Simulation summary

- chromium manganese telluride CrMn<sub>3</sub>Te<sub>4</sub> (C2/m): LDA E<sub>form</sub> 0.1 eV/atom
- ordered Hf<sub>0.5</sub>Zr<sub>0.5</sub>O<sub>2</sub> (Cmmm), under 12 GPa pressure: PBEsol largest O–ligand distance in the first coordination shell 2.067 angstrom, dilatation ΔV/V -4.858 %